{"formula": "Fm-3m K2SiF6(111) on Fm-3m KI(110)", "xc": "r2SCAN+rVV10", "ideal work of separation [J m-2]": 0.20, "minimum distance across the interface d_min [Å]": 2.77, "interface dipole (ID) [eV]": -0.72}
{"formula": "Ag(111)/TiC(110) (rock salt structure) interface", "xc": "r2SCAN+rVV10", "metal–substrate distance [Å]": 2.12}
{"formula": "P-6m2 MoP(10-10) on C2 Ni5Ge3(100)", "xc": "r2SCAN+rVV10", "ideal work of separation [J m-2]": 3.26, "minimum distance across the interface d_min [Å]": 2.14, "contact potential difference Φ(film) − Φ(substrate) [eV]": 0.60}
{"formula": "Mo(110)/BeAl2O4(100) (olivine structure) interface", "xc": "r2SCAN+rVV10", "metal–substrate distance [Å]": 1.71}